DFT results

Task: estimate the PET-OMat-S (machine-learned potential) result for Cs3K9In2As6 in Pm.
Answer: transverse speed of sound in a polycrystal 1.278 km/s and elastic Debye temperature 128.2 K

In the lab, InN (P63mc) shows a Debye temperature of 660 K (calorimetric, fit over narrow temperature range, heat capacity Debye fit).
Q: What does PBEsol+D3(BJ) give for indium nitride (InN) in No. 216?
A: The longitudinal speed of sound in a polycrystal is 5.495 km/s, the transverse speed of sound in a polycrystal is 2.708 km/s and the elastic Debye temperature is 365.8 K.

Q: What does MACE-MPA-0 (machine-learned potential) give for SrPbZrTiO6(100) in No. 82 (11.4 Å thick film)?
A: The surface energy is 0.8 J/m2.

Q: What does PBEsol give for F substituting for O in anatase-type SnO2 in I41/amd (1 in 20)?
A: The lattice constant a is 4.036 Å, the lattice constant c is 10.44 Å, the mean distance from the doped site to its 3 nearest neighbours is 2.258 Å and the change in volume per atom is 2.387 %.

Task: estimate the SCAN result for zirconium scandium gallium telluride (Zr5ScGaTe2) in No. 38 (remark: doubtful: it includes the strain energy of another functional's geometry).
Answer: energy of mixing from Sc6GaTe2 and Zr6GaTe2 in the P-62m structure -21.98 meV/atom

Q: What does PBEsol give for the P(C) defect in tantalum niobium carbide (TaNbC) in No. 156 (site fraction 1/9)?
A: The density of states within about 0.4 eV of the Fermi level is 0.409 states/eV per atom.

Task: estimate the r2SCAN result for a neutral Mg-on-Sc antisite in B2 MgSc in Pm-3m (32-atom cell).
Answer: density of states within about 0.4 eV of the Fermi level 0.968 states/eV per atom

Q: What does PBEsol give for a (11-20) slab of PdAu intermetallic (approx. thickness: 8 Å, orientation: {110} (parent cubic basis))?
A: The work function is 5.2 eV.

Q: What does LAK give for ordered SnSe0.5Te0.5(11-20) in No. 166 (6.5 Å thick film) (remark: doubtful: it includes the strain energy of another functional's geometry)?
A: The surface energy is 0.4 J/m2.

Q: What does PBE give for ZrTiSi4 in Pm?
A: The density of states within about 0.4 eV of the Fermi level is 0.270 states/eV per atom.

Task: estimate the r2SCAN result for In2Al2As2PSb in No. 38.
Answer: volume 26 Å³/atom

Task: estimate the PBE+D3(BJ) result for Sn3S5Se in No. 156.
Answer: lattice constant a 3.697 Å and lattice constant c 17.61 Å